DFT results

## Pb2SiGeC2 (space group P3m1)
rev-vdW-DF2 results
remark: doubtful: it includes the strain energy of another functional's geometry
formation energy: 0.8 eV per atom

## LuSbTe (space group I4/mmm)
DFT-PBEsol results
formation energy: -1.0 eV per atom

## LaAu2Cd2 (space group I4/mmm)
SOGGA results
formation energy: -0.5 eV per atom

## CsRbThPbS4 (space group P2/m)
MACE-MPA-0+D3(BJ) (machine-learned potential) results
formation energy: -1.5 eV per atom